Computed values

## near-interface N_O in a-SiO₂/a-InGaZnO₄ (model 2), 3.5 Å deep in a-InGaZnO₄, measured from interface 1
TASK results
remark: one site in one model; shallow levels aren't counted
stable charge state at the a-InGaZnO₄ VBM: 1 e
thermodynamically stable charge state for EF at the a-InGaZnO₄ CBM: -1 e

## N on O's site with added F near the interface of amorphous Al2O3 on amorphous InGaZnO4, 2.5 Å into the amorphous InGaZnO4 from interface 1
HISS results
remark: one site in one model; shallow levels aren't counted; includes a wider rearrangement of the stack
stable charge state at the a-InGaZnO₄ VBM: 2 e
thermodynamically stable charge state for EF at the a-InGaZnO₄ CBM: -2 e